We ran r²SCAN ΔSCF on r²SCAN+rVV10 geometries on an N atom (in C16H41HfN4; bonded to H, 2 C and Hf; donating an H bond to O) of reacted Hf(NEt2)4 (turned into C16H41HfN4 (with H from the slab, on O)) on amorphous SiO2 with 4.1 OH groups/nm² (coverage 0.34 per nm²) (remark: not checked against measurements; one small patch, and a learned potential made the glass; the surface is metastable, as it has a lower form; other products may be lower) and found that its core-level N 1s binding-energy shift (relative to N bonded to 2 C and Hf in gaseous Hf(NEt2)4) is 2.52 eV, its initial-state part of the N 1s shift (relative to N bonded to 2 C and Hf in gaseous Hf(NEt2)4) is 2.42 eV and its final-state (screening) part of the N 1s shift (relative to N bonded to 2 C and Hf in gaseous Hf(NEt2)4) is 0.10 eV.
When an N atom (in BCl2H5HfN3; bonded to 2 H and Hf) of the adsorbed product of the step Hf-N-H* + BCl3 → Hf-N-BCl2* + HCl (earlier: HfCl4 binds at N-H and loses Cl as HCl, then NH3 replaces the grafted group's Cl with NH2, releasing HCl (three times)) on β-Si3N4 (0001) facet functionalized with NH2 at 6.0/nm² and NH at 6.0/nm² (coverage 0.67 per nm²) is calculated with HSE06 ΔSCF on r²SCAN+rVV10 geometries (remark: not checked against measurements; the product may have lower forms), the core-level N 1s binding-energy shift (relative to N bonded to 3 H in gaseous NH3) is -4.69 eV.
When an N atom (in C9H24HfN3; bonded to 2 C and Hf) of the adsorbed product of the step O-H* + Hf(NEtMe)4 → O-Hf(NEtMe)3* + HNEtMe on OH-terminated m-HfO2(-111) (terminal OH: 2.3 nm⁻², bridging OH: 2.3 nm⁻²) (coverage 0.76 per nm²) is calculated with HSE06 ΔSCF on r²SCAN+rVV10 geometries (remark: not checked against measurements; the product may have lower forms), the core-level N 1s binding-energy shift (relative to N bonded to 2 C and Hf in gaseous Hf(NEtMe)4) is -0.21 eV.